Simulation summary

Within rev-vdW-DF2, OOH on the methylcyclopentadienyl-modified Ir(111) slab (initial MeCp surface density 1.9 per nm²) (A = 1.61 nm²) (remark: an adsorbed state may be short-lived) is found to have a net QTAIM charge on the adsorbate of -0.51 e, a work function change upon adsorption, ΔΦ of 0.23 eV and a highest harmonic wavenumber of the adsorbate of 3158 1/cm. Within rev-vdW-DF2, RhCl(PF3)2 adsorbed on Rh(111) precovered with 5.1 O per nm² (1.57 nm² cell) is found to have a net QTAIM charge on the adsorbate of -0.06 e, a work function change upon adsorption, ΔΦ of -0.12 eV and a highest harmonic wavenumber of the adsorbate of 863 1/cm. Ti(CH3)Cp adsorbed on Si/Ti-terminated Ti5Si3(0001) was studied in rev-vdW-DF2 (remark: the program warned about an electronic state), where its net QTAIM charge on the adsorbate equals -0.57 e, its adsorption-induced work function change at a coverage of one adsorbate per 1.44 nm² equals -0.54 eV and its highest harmonic wavenumber of the adsorbate equals 3101 1/cm. Within r2SCAN+rVV10, XeF₂ on the clean wurtzite ZnO(10-10) surface (non-dissociative adsorption, θ = 0.75 nm⁻²) (remark: at best metastable, as a reacted form is lower in r2SCAN+rVV10) is found to have a net atoms-in-molecules (Bader) charge on the adsorbate of -0.02 e and a ΔE_vac on adsorption of -0.25 eV. Within rev-vdW-DF2, CH3CH2O adsorbed on Ru(0001) precovered with 2.9 CH2CHCH2 per nm² (1.02 nm² cell) is found to have a net QTAIM charge on the adsorbate of -0.52 e, a work function change upon adsorption, ΔΦ of -0.27 eV and a highest harmonic wavenumber of the adsorbate of 3012 1/cm. AlF₂ on Al-terminated Ni₂Al₃(10-11) was studied in rev-vdW-DF2, where its net QTAIM charge on the adsorbate equals -0.84 e, its adsorption-induced work function change at a coverage of one adsorbate per 1.21 nm² equals 0.76 eV and its highest harmonic wavenumber of the adsorbate equals 793 1/cm. Within r2SCAN+rVV10, Zr(NEtMe)4 adsorbed on bare In0.5Ga0.5As(110) (non-dissociative adsorption, θ = 0.51 nm⁻²) (remark: the alloy is an ordered stand-in) is found to have a net atoms-in-molecules (Bader) charge on the adsorbate of 0.12 e and a ΔE_vac on adsorption of -1.06 eV. adsorbed SiCl₄ on the Si-terminated (110) surface of Mo₃Si at a preadsorbed Si coverage of 8.9 atoms nm⁻² (A = 1.35 nm²) was studied in rev-vdW-DF2, where its net QTAIM charge on the adsorbate equals -0.05 e, its work function change upon adsorption, ΔΦ equals -0.06 eV and its highest harmonic wavenumber of the adsorbate equals 593 1/cm.